According to r²SCAN+rVV10, a surface Si atom (bonded to 3 Co and 2 Si, and to B of the adsorbate; level with the adsorbate-free surface's top heavy atom) beside reacted B2H6 (split into B2H5 (on Co and Si) and H (on Co)) on CoSi2(111) (bare, Si-Co-Si termination) (areal coverage of 0.91 per square nanometer) (remark: other products may be lower) has a shortest bond length Si-Co of 2.23 Å, a longest bond length Si-Co of 2.34 Å, a shortest bond length Si-Si of 2.57 Å, a longest bond length Si-Si of 2.59 Å and a bond length Si-B (to the adsorbate) of 1.98 Å.